Calculated properties

HSE06 gives a neutral Te self-interstitial (Te(i)) in trigonal Zr6AlTe2 (P31m, No. 157) (relative to the pure elements, supercell of 27 atoms) (remark: doubtful: it includes the strain energy of another functional's geometry) a ΔE_f of 3.25 eV.
r2SCAN predicts that the (001) face of monoclinic CrPd3Au (C2/c, No. 15) (6.8 Å thick film) (remark: not the ground state) has a magnetic moment per atom of 0.79 μ_B/atom.
PBEsol gives the (11-20) face of rhombohedral Pd6AuIn8 (R-3, No. 148) (7.8 Å thick film) a work function Φ of 4.47 eV.
r2SCAN predicts that a neutral Zn vacancy (V(Zn)) (site 1 of 2) in orthorhombic Mg3Zn4O7 (Imm2, No. 44) (28-atom supercell) has a total spin magnetic moment of the cell of 2 μB and a highest spin magnetic moment among all atomic sites of 0.413 μB.
vdW-DF3-opt2 gives NbP2 (C2/m) (remark: doubtful: it includes the strain energy of another functional's geometry) a formation energy per atom of -0.76 eV atom⁻¹.
BEEF-vdW gives a neutral Sb vacancy in Sr2PtNSb (P4/mmm) (30-atom cell) a density of states within about 0.4 eV of the Fermi energy of 0.306 states/eV per atom.
HSE06 predicts that the (100) face of monoclinic Ta2W3Si10 (C2/m, No. 12) (12.5 Å thick film) (remark: doubtful: it includes the strain energy of another functional's geometry) has a surface energy of 2.52 J/m^2.
optPBE-vdW predicts that Zr6MnPb2 (P-62m) has a density of states within about 0.4 eV of the Fermi energy of 1.086 states/eV per atom.
PBEsol+D3(BJ) predicts that a sheet of In2Si2Te5S (remark: doubtful: it includes the strain energy of another functional's geometry) has a mixing enthalpy ΔH_mix with respect to InSiTe3 and InSiS3 in the same 2D structure of 10.24 meV/atom.
LDA gives a neutral Ag vacancy (V(Ag)) (site 2 of 5) in orthorhombic Au5Ag7 (Pmm2, No. 25) (Ag-rich environment, 36 atoms per supercell) (remark: doubtful: it includes the strain energy of another functional's geometry) a ΔE_f of 1.62 eV.
vdW-DF predicts that rhombohedral AuSb (R-3m, No. 166) has a density of states within about 0.4 eV of the Fermi energy of 0.457 states/eV per atom.
r2SCAN predicts that tetragonal Ba2Sn2S5O (I4/mmm, No. 139) has a formation energy per atom of -1.34 eV atom⁻¹.
r2SCAN predicts that orthorhombic RuInPb (Imma, No. 74) (remark: doubtful: the cell and its end members may not have kept one structure) has a ΔE_mix vs. P4/mmm RuIn2 and P4/mmm RuPb2 of 24.83 meV/atom.
HSE06 predicts that neutral Ag on the In site (Ag(In)) (next to 7 Au and 1 In) in monoclinic Au6AgIn3 (P2_1/m, No. 11) (relative to the pure elements, supercell of 40 atoms) (remark: doubtful: it includes the strain energy of another functional's geometry) has a ΔE_f of 0.65 eV.
PBEsol gives trigonal CoAg3Cu2 (P3m1, No. 156) a magnetic moment per atom of 0.27 μ_B/atom.
PET-OMAD-S (machine-learned potential) gives BaSr2Au3In9 (Fmm2) an isotropic shear modulus μ (Hill approximation) of 20.33 GPa, an aggregate Young's modulus Y (VRH) of 53.78 GPa, a highest zone-center phonon frequency of the computed cell of 172.5 cm^-1, a ΔE_mix vs. I4mm BaAuIn3 and I4mm SrAuIn3 of 1.838 meV/atom, a ν (Hill average) of 0.323 and an aggregate compressional wave velocity V_P of 3.078 km s⁻¹.